Rb2Zr3OF12 (R-3m) by r²SCAN -> isochoric specific heat at 298 K 0.547 J/(g K)
Cs3MnF7 (P4/mbm) by r2SCAN+U -> isochoric specific heat at 298 K 0.407 J/(g K)